Calculated properties

## amorphous Al2O3 surface with OH at an areal density of 7.2 nm⁻², C atom (bonded to 3 H and Si; one of 3 alike) of intact adsorbed SiMe3(OEt), surface coverage 0.90 nm⁻²
r²SCAN on r²SCAN+rVV10 geometries results
remark: one small patch, and a learned potential made the glass; the surface is metastable, as it has a lower form
ground-state q_Bader(C): -0.68 e
q_Bader(C) with the core hole (hole charge included): -1.41 e
change in adsorbate Bader electron population from the ground state to the core-hole state (overestimates electron transfer): 0.07
peak-to-peak variation of the initial-state carbon 1s shift among like atoms: 0.26 eV

## W(110)/m-HfO2(010)/W(110) stack with 5.6 extra O atoms per nm², O atom (bonded to 4 Hf at 2.10 to 2.22 Å; 3.2 Å from the defect's centre; 4.3 Å into the monoclinic HfO2(010) from the electrode's outer plane) at interstitial O (1.5 Å into the monoclinic HfO2(010) from the electrode's outer plane) in a stack
r²SCAN ΔSCF results
remark: atoms' shifts narrowly missed their lab check; one small model of the interface
ΔEB(O 1s) relative to the same atom in the defect-free system: 0.11 eV

## cation-codoped polar orthorhombic HfO2 containing La (12.5% of cation sites) and Ta (12.5% of cation sites), relaxed lattice parameters and positions (zero stress), one Hf24La4Ta4O64 SQS, no configurational averaging
PBEsol results
remark: not checked against measurements; the polar phase is strongly distorted
cell length a: 5.335 angstrom
unit-cell edge b: 5.084 angstrom
c lattice parameter: 5.143 angstrom

## dried amorphous SiO2, with strained, exposed Si and 1.4 free OH per nm², reaction HfCl4 → HfCl3* + Cl* at a full inhibitor layer of aniline (bound by aniline → C6H6N* + H*; 1.4 per nm²), less one molecule per cell,, 1.45 nm² cell
r²SCAN+rVV10 results
remark: one patch of a glass that a learned potential made; the slab has a lower form
Bader charge of the reacting Si atom at the transition state: 3.29 e
Bader charge of the reacting O atom at the transition state: -1.55 e
Bader charge of the reacting Hf atom at the transition state: 2.55 e
Bader charge of the reacting Cl atom at the transition state: -0.70 e

## zinc blende GaP (space group F-43m, cubic), ruthenium atom occupying a gallium lattice site (Ru(Ga)), total spin moment of 0 μB in the +1 charge state and 1 μB in the 0 charge state
DD-r²SCAN results
configuration coordinate displacement ΔQ for the +1/0 transition: 2.00 amu^½ Å
ΔR_max between charge states +1 and 0: 0.14 angstrom

## adsorbate-free Cu(111), C atom (bonded to 3 F and C) of intact adsorbed CF3COOH, surface coverage 1.14 nm⁻²
PBEsol ΔSCF on r²SCAN+rVV10 geometries results
remark: its lab check passed, but had no case like this; a charge-transfer final state, so the main line may lie higher
BE(C 1s) relative to the Fermi edge with single-line experimental calibration: 292.14 eV

## reaction Rh(hfac)* → Rh* + hfac* on Rh(211), hfac: hexafluoroacetylacetonate
harmonic transition-state theory on rev-vdW-DF2 results
remark: this method missed its lab check on barriers; the barrier may be too low, as DFT didn't follow the whole path; the saddle is mainly another motion than the bond's breaking
log10 of the forward rate constant in s⁻¹ at 200 °C: 5.5
log10 of the forward rate constant in s⁻¹ at 300 °C: 6.9
log10 of the forward rate constant in s⁻¹ at 400 °C: 7.8
log10(k_rev/s⁻¹) at 300 °C, per site at unit coverages: 7.1

## amorphous multicomponent oxide with In, Ga and Zn cations in a mole ratio of 1:1:2, In atom (bonded to 4 O; 3.81 Å from the defect) at an O vacancy (charge 0; the missing O was bonded to 2 Ga and 1 Zn; nearest metals Ga at 1.6 Å, Ga at 1.6 Å, Zn at 2.4 Å, Zn at 3.2 Å and Zn at 3.6 Å)
HSE06 on r²SCAN geometries results
remark: such values missed their lab check, which had only other elements; a learned potential made the glass
¹¹⁵In quadrupole coupling C_Q (eQV_zz/h): -196 MHz